When Cu(hfac)(cod) adsorbed on Al-terminated θ-CuAl2(001) precovered with 15.9 Al per nm² (1.83 nm² cell, cod: 1,5-cyclooctadiene, hfac: hexafluoroacetylacetonate) is calculated with rev-vdW-DF2 (remark: the surface itself rearranges), the minimum adsorbate–surface Cu–Al distance is 2.47 Å, the minimum adsorbate–surface O–Al distance is 1.80 Å, the minimum adsorbate–surface C–Al distance is 2.13 Å, the length of the longest Cu-C bond within the adsorbed species is 2.25 Å, the r_max(C–C), adsorbate-internal bonds is 1.56 Å and the length of the longest O-C bond within the adsorbed species is 1.45 Å.